Calculated properties

La2AsSb (space group No. 194), (11-20) facet, thickness t = 4.4 Å by PBEsol => ionisation energy 3.55 eV
CoNiAl12 (space group P-1) by PBEsol => V/N 15.2 Å3/atom
VWTaC3 (space group P3m1), Sn substituting for V, 1 in 4 by WC (remark: doubtful: it includes the strain energy of another functional's geometry) => energy of substitution 5.74 eV
Hf3ZrCN3 (space group No. 221), oxygen dopant on a nitrogen site (ON), 1/12 substitution by r2SCAN => energy of substitution -1.27 eV